DFT results

## Ca4Ga2Si5 (space group #10)
r²SCAN results
avg. Bader charge (Ca): 1.37 e
avg. Bader charge (Ga): -0.57 e
avg. Bader charge (Si): -0.87 e

## Sr3AgFe2O8 (space group #25)
r2SCAN+U results
ΔHf: -2.08 eV/atom

## LaAu6In2 (space group #71)
r²SCAN results
ε2^inter(3 eV): 8.2
ε2^inter(5 eV): 5.4

## NiAs-type CoSe (space group P63/mmc)
r2SCAN with spin–orbit coupling results
magnetocrystalline anisotropy energy per unit volume: 1.41 MJ/m³
E_MAE: 0.27 meV per magnetic atom
anisotropy field: 6.7 T
magnetic hardness parameter κ: 2.50
theoretical limit of the magnetic energy product (BH)_max: 56 kJ/m³
total spin magnetisation (μ₀M_spin): 0.53 T

## Sr3Pt5Al6 (space group #59)
r²SCAN results
avg. Bader charge (Sr): 1.39 e
avg. Bader charge (Pt): -2.86 e
avg. Bader charge (Al): 1.69 e

## Y5Rh2Au2 (space group #64)
r²SCAN results
ε2^inter(3 eV): 12
ε2^inter(5 eV): 5.0

## Sr2Pt4Zn3Sb (space group #115)
r²SCAN results
electronic DOS at the Fermi energy: 0.32 per eV per atom

## Rb2Cd3ScF12 (space group #166)
r²SCAN results
cell volume per atom: 18.8 Å3/atom

## BaFe2(P2O7)F2 (space group #59)
r2SCAN+U results
maximum spin moment within an atomic sphere: 3.45 μB
total energy of the lowest non-AM ordering minus that of the lowest AM ordering: -1.1 meV per magnetic atom

## C6H6ClO2PSn (space group #2)
r2SCAN+rVV10 results
energy spacing of the two uppermost valence bands: 0.07 eV

## Sc2InSb (space group #119)
r²SCAN results
elastic constant C11: 128 GPa
elastic constant C12: 94.2 GPa
elastic constant C13: 26.3 GPa
elastic constant C33: 131 GPa
elastic constant C44: 39.9 GPa
elastic constant C66: 84.3 GPa

## Sc2Te5O13 (space group #2)
HSE06 results
theoretical electronic band gap: 4.09 eV